DFT results

the gas-phase dissociation RhCp2 → RhCp + Cp was studied in PBE0-D3(BJ)//ωB97X-D3(BJ) (remark: not checked against measurements), where its bond dissociation energy at 0 K equals 3.72 eV. The fluorine–fluorine complex (F_C–F_i) in 4H-silicon carbide (P6_3mc, no. 186) (4H polytype, charge +1, spin 1/2, on the quasi-cubic site of C, about C1 symmetry, nucleus: Si with 1 F at 1.76 Å and 3 C at 1.83 to 1.85 Å, 3.51 Å from the atom with the most spin) was studied in hybrid DFT (HSE06) (remark: probably depends on the cell's size), where its atomic spin population (Voronoi partitioning) equals 0.045 electrons, its atomic s spin population ρ_s (PAW sphere) equals 0.002 electrons and its p-orbital spin population in the atom's PAW sphere equals 0.023 electrons. A Zn atom (bonded to 5 O; 3.46 Å from the defect) at interstitial H (charge -1; as H on metal; nearest metals In at 1.8 Å, In at 1.9 Å, Ga at 3.1 Å, Ga at 3.3 Å and In at 3.3 Å) in amorphous In-Ga-Zn oxide (In:Ga:Zn = 10:1:1) was studied in HSE06 on r2SCAN geometries (remark: such values missed their lab check; a learned potential made the glass; usually not the lowest form at this charge; includes a lasting rearrangement of the glass), where its ⁶⁷Zn C_Q equals 14.2 MHz. adsorbed AlH2Cl on Al-terminated Al3Ti(110) was studied in detailed balance with unit sticking on optB88-vdW//rev-vdW-DF2 (remark: the same calculation in rev-vdW-DF2 missed its lab check on binding energies), where its log10 of the thermal desorption rate constant k_des in s⁻¹ at 200 °C equals -1.8, its log10 of the thermal desorption rate constant k_des in s⁻¹ at 300 °C equals 1.4 and its log10 of the thermal desorption rate constant k_des in s⁻¹ at 400 °C equals 3.7. Within r2SCAN+rVV10, wurtzite AlN with Mg on 4.17% of the cation sites and O on 4.17% of the anion sites (stress-free, one quasi-random Al46Mg2N46O2 cell) is found to have a CN_eff(O) of 3.8 and an average bond distance of O to its bonded neighbors of 1.926 Å. initially clean TiN(100) with 8.4 nm⁻² of N replaced, each by 2 O (in-plane supercell area: 0.71 nm2) was studied in r2SCAN+rVV10 (remark: a rebuilt layer, which a real surface needn't reach), where its number of cleaved back bonds in the supercell equals 6. A Ta atom (bonded to 5 Cl, and to 3 Ir of the surface) of intact adsorbed TaCl5 on adsorbate-free Ir(111) (coverage 0.98 × 10¹⁴ cm⁻²) was studied in RPBE ΔSCF on r2SCAN+rVV10 geometries (remark: not checked against measurements; less sure for a transition metal in a compound), where its work-function-corrected Ta 4f7/2 binding energy shift vs. Ta with 5 bonded Cl neighbours in TaCl5 vapour (Φ of the adsorbate-free surface added) equals -3.75 eV. Within hybrid DFT (HSE06), Zn on Al's site in wurtzite AlN (P63mc) (charge -1) is found to have a smallest eigenvalue of the on-site force-constant matrix of Zn of 11.6 eV/Å², an on-site IFC of Zn (intermediate axis) of 12.4 eV/Å² and a largest eigenvalue of the on-site force-constant matrix of Zn of 12.4 eV/Å². the decomposition of adsorbed SiHN(C(CH3)(NCH3))(CH3) to adsorbed SiN(C(CH3)(NCH3))(CH3) and adsorbed H over Ru(0001) was studied in harmonic transition-state theory on RPBE//rev-vdW-DF2, where its log10 of the forward rate constant in s⁻¹ at 200 °C equals 10.1, its log10 of the forward rate constant in s⁻¹ at 300 °C equals 10.7, its log10 of the forward rate constant in s⁻¹ at 400 °C equals 11.1 and its log10(k_rev/s⁻¹) at 300 °C, per site at unit coverages equals 9.8. the reaction SiCl2I* → SiClI* + Cl* on Co/Si-terminated CoSi(100) was studied in RPBE//rev-vdW-DF2, where its activation energy (E_a) relative to the adsorbed reactant state equals 0.32 eV. Within DFT (r2SCAN), a Ga atom (neighbours O at 1.84, 1.85 and 1.89 Å; H at 1.59 Å; nearest metal In at 2.99 Å; 1.59 Å from the defect) at an O vacancy holding one H (charge +1; as H on metal; the missing O was bonded to 3 In and 1 Ga; nearest metals Ga at 1.8 Å, In at 2.3 Å, In at 2.4 Å, In at 2.8 Å and In at 3.7 Å) in amorphous In-Ga oxide (In:Ga = 3:1) (remark: not checked against measurements; a learned potential made the glass; without the cell's charged background, about 0.2 eV higher per unit of positive charge; with the core hole its sign may differ) is found to have an initial-state contribution to the Ga 1s binding energy shift from the average over Ga atoms in the defect-free film of 0.45 eV and an initial-state gallium 1s core-electron binding energy minus that of the same atom without the defect of 0.17 eV. Within PBEsol on rescaled r2SCAN geometries, a neutral nitrogen-site vacancy (VN) in NbN (niobium mononitride) (P-6m2, no. 187) (N chemical potential set to that of the pure element) (remark: not checked against measurements) is found to have an E_form of 4.67 eV.